Calculated properties

Ag₄CaBaS₄ (C2/m, #12) by DFT-r2SCAN → volume 22.5 Å³/atom
Ga₅P₃Sb₂ (R3m, #160) by DFT-HSE06 → volume 23.6 Å³/atom